Computed values

Si$_2$H$_6$ adsorbed on a Rh(111) slab already carrying 2.5 Me-amd per nm², 1.57 nm² cell, Me-amd: N,N'-dimethylacetamidinate / optB88-vdW//rev-vdW-DF2 (remark: the same calculation in rev-vdW-DF2 missed its lab check on clean surfaces; it may split as it lands) / adsorption energy (negative if bound): -0.38 eV
Co(iPr-dad)2 adsorbed on Si-terminated CoSi2(111) precovered with 0.7 iPr-dad per nm², 1.49 nm² cell, iPr-dad: 1,4-diisopropyl-1,4-diazabutadiene / rev-vdW-DF2 (remark: this method missed its lab check on clean surfaces) / adsorption energy (negative if bound): -1.27 eV / change in adsorption energy from the clean surface (positive if weaker): 0.23 eV
SiH$_2$I$_2$ on GaN(0001) with 75% of top Ga sites capped by NH$_2$ and 25% by NH$_3$, coverage 0.95 × 10¹⁴ cm⁻², molecular state / r²SCAN+rVV10 (remark: not checked against measurements; the slab has an unscreened polarization field) / adsorption energy (negative if bound): -0.46 eV
XeF2 adsorbed on Si(111), with one CH3 on each top Si atom, coverage 0.87 per nm², intact / RPBE-D3//r²SCAN+rVV10 (remark: not checked against measurements; the gap nearly closes, so it's sensitive to the cell and method; at best metastable, as a reacted form is lower in r2SCAN+rVV10) / adsorption energy (negative if bound): -0.19 eV